## BaAu3As3 [Pm-3n, #223]
r²SCAN+rVV10 results
Fermi-level DOS projected onto Ba 5d orbitals (per eV per Ba atom): 0.13
Fermi-level DOS projected onto Au 5d orbitals (per eV per Au atom): 0.14
Fermi-level DOS projected onto As 4s orbitals (per eV per As atom): 0.023
Fermi-level DOS projected onto As 4p orbitals (per eV per As atom): 0.47

## YPd2Zn4 [P42/mnm, #136]
r2SCAN results
plasma energy: 5.23 eV
Fermi velocity v_F (rms): 7.22 ×10⁵ m/s
ρ_0 × λ: 13.6 ×10⁻¹⁶ Ω m²
minimum unscreened plasma frequency: 4.68 eV
largest principal plasma frequency: 6.18 eV
ρ_0λ along the best axis: 10.3 ×10⁻¹⁶ Ω m²

## Y2SnN [R-3m, #166]
r2SCAN results
magnitude of the N quadrupole coupling constant: 0.050 MHz
maximum nitrogen nuclear quadrupole resonance (NQR) frequency: 0.038 MHz

## YAu2Ga2 [I4/mmm]
r2SCAN results
g(E_F): 0.44 per eV per atom

## WFe4Al5 [P4/mmm, #123]
r2SCAN results
net magnetization: 0.00 μB per atom

## VPd4Pt3 [Pmmn, #59]
r2SCAN results
minimum V–Pt interatomic distance: 2.67 Å
shortest Pt–Pt bond length: 2.68 Å
minimum Pd–Pt interatomic distance: 2.70 Å
shortest Pd–Pd bond length: 2.75 Å

## Y3AlC [Pm-3m, #221]
r2SCAN results
Y 4d orbital occupancy per atom: 1.9
barycentre of the filled part of the Y 4d band referenced to the Fermi energy: -1.69 eV
Al 3p orbital occupancy per atom: 2.6
barycentre of the filled part of the Al 3p band referenced to the Fermi energy: -1.00 eV
C 2p orbital occupancy per atom: 3.4
barycentre of the filled part of the C 2p band referenced to the Fermi energy: -1.85 eV

## Tutton salt K2Co(SeO4)2·6H2O
r²SCAN+U results
calculated minimum direct energy gap: 3.77 eV